First-principles data

Task: estimate the LAK on r2SCAN geometries result for an O atom (bonded to 2 Ga; to 2 Ga and 1 Zn without the defect; 2.06 Å from the defect) at interstitial H (charge -1; as a hydroxyl; nearest metals Zn at 2.3 Å, Zn at 2.4 Å, In at 3.0 Å, Ga at 3.0 Å and In at 3.0 Å) in a-InGaZnO4 (cooling rate 270 K/ps) (remark: such values missed their lab check; a learned potential made the glass; metals trap two of the electrons, and in HSE06 such forms are almost never as stable as charge +1).
Answer: ¹⁷O QCC (C_Q) -5.15 MHz

Q: What does HSE06 on r2SCAN geometries give for an O atom (bonded to 2 In and 2 Zn; 3.14 Å from the defect) at an O vacancy with one H 3.3 Å away (charge -1; as H on metal; the missing O was bonded to 3 In and 1 Zn; the metals nearest to the vacant site are In at 1.8 Å, In at 1.9 Å, In at 2.0 Å, In at 3.4 Å and In at 3.5 Å) in a-In-Zn-O (cation ratio In:Zn = 2:1) (remark: such values missed their lab check; a learned potential made the glass; metals trap two of the electrons, and in HSE06 such forms are almost never as stable as charge +1; the sign means little, as η is near 1)?
A: The ¹⁷O QCC (C_Q) is 2.15 MHz.

Task: estimate the LAK on r2SCAN geometries result for an O atom (bonded to 4 In at 2.11 to 2.50 Å) in a-In–Ga–Zn–O with cation ratio In:Ga:Zn = 4:1:1 (undefected host, quenched structure no. 6) (remark: such values missed their lab check; a learned potential made the glass).
Answer: ¹⁷O QCC (C_Q) 1.70 MHz

Q: What does LAK on r2SCAN geometries give for an O atom (bonded to 2 In and 2 Zn; 3.21 Å from the defect) at an O vacancy holding one H (charge -1; as H on metal; the missing O was bonded to 1 In and 3 Zn; nearest metals Zn at 2.0 Å, Zn at 2.2 Å, In at 2.2 Å, Zn at 2.4 Å and Zn at 3.2 Å) in a-In–Ga–Zn–O with cation ratio In:Ga:Zn = 2:1:3 (remark: such values missed their lab check; a learned potential made the glass; it may ionize in a larger cell; metals trap two of the electrons, and in HSE06 such forms are almost never as stable as charge +1)?
A: The ¹⁷O QCC (C_Q) is 3.79 MHz.

Q: What does LAK on r2SCAN geometries give for an O atom (bonded to 1 Ga and 3 Zn; 3.87 Å from the defect) at an O vacancy (charge 0; the missing O was bonded to 1 Ga and 3 Zn; nearest metals Ga at 1.4 Å, Zn at 1.6 Å, Zn at 2.2 Å, Zn at 2.3 Å and Zn at 3.2 Å) in a-Ga-Zn-O (cation ratio Ga:Zn = 1:2) (remark: such values missed their lab check; a learned potential made the glass)?
A: The ¹⁷O QCC (C_Q) is 3.00 MHz.

Q: What does HSE06 on r2SCAN geometries give for an O atom (bonded to 1 In and 3 Zn; 3.28 Å from the defect) at interstitial H (charge -1; as H on metal; nearest metals Zn at 1.7 Å, Zn at 1.7 Å, Zn at 2.1 Å, In at 3.4 Å and Zn at 3.5 Å) in a-In-Zn-O (cation ratio In:Zn = 1:1) (remark: such values missed their lab check; a learned potential made the glass; usually not the lowest form at this charge; includes a lasting rearrangement of the glass)?
A: The ¹⁷O QCC (C_Q) is 3.05 MHz.

Q: What does HSE06 on r2SCAN geometries give for an O atom (bonded to 3 Ga; 3.50 Å from the defect) at an O vacancy holding one H (charge -1; as H on metal; the missing O was bonded to 1 Ga and 2 Zn; nearest metals Zn at 1.5 Å, Zn at 2.1 Å, Ga at 2.7 Å, Ga at 2.9 Å and Ga at 3.4 Å) in a-Ga-Zn-O (cation ratio Ga:Zn = 1:1) (remark: such values missed their lab check; a learned potential made the glass; metals trap two of the electrons)?
A: The ¹⁷O QCC (C_Q) is 5.52 MHz.

Q: What does LAK on r2SCAN geometries give for an O atom (bonded to 2 In and 1 Ga; 3.16 Å from the defect) at an O vacancy with one H 4.4 Å away (charge +1; as H on metal; the missing O was bonded to 1 In and 2 Ga; the metals nearest to the vacant site are Ga at 2.1 Å, Ga at 2.5 Å, In at 2.7 Å, In at 3.1 Å and Ga at 3.2 Å) in amorphous In-Ga oxide (In:Ga = 2:1) (remark: such values missed their lab check; a learned potential made the glass)?
A: The ¹⁷O QCC (C_Q) is 4.53 MHz.